rhombohedral Ti29O14N21 (space group R-3) / a learned potential, on slabs that it relaxed and DFT didn't / mean surface energy of the equilibrium shape, from slabs that a learned potential relaxed and DFT didn't 1.21 J/m² / share of the equilibrium shape on its main form of face, from slabs that a learned potential relaxed and DFT didn't 43 % / flatness of the equilibrium shape, from slabs that a learned potential relaxed and DFT didn't 2.31 / elongation of the equilibrium shape, from slabs that a learned potential relaxed and DFT didn't 1 / sphericity of the equilibrium shape, from slabs that a learned potential relaxed and DFT didn't 0.78
(110) cubic Ba2HfTaO6 surface (space group Fm-3m) / DFT (r2SCAN) / surface energy 1.46 J/m²
Hf8O15 (space group P1), (100) surface / DFT (r2SCAN) (remark: may be polar) / surface energy 1.46 J/m²
tetragonal BaLa2MnO5 (space group I4/mcm) / r2SCAN+U / net magnetic moment 0.00 μB per atom
Nb15VMn15Be (space group R3m), (10-17) surface, no spin / DFT (r2SCAN) / surface energy 3.03 J/m²
monoclinic In3SbAsP (space group Cm) / r2SCAN+rVV10 / formation energy -0.28 eV per atom
rhombohedral Cs2Y3BO4N2 (space group R-3m) / r2SCAN0 / volume 16.9 Å³ per atom
(100) cubic Ni3PtN surface (space group Pm-3m) / DFT (r2SCAN) (remark: on the NiPt side of (100), next to Ni and Pt) / barrier to splitting gaseous CO2 in r2SCAN 0.19 eV / barrier to splitting adsorbed CO2 in r2SCAN 1.16 eV / transition-state energy for splitting CO2 in r2SCAN 0.19 eV / energy of CO2's fragments side by side in r2SCAN -0.15 eV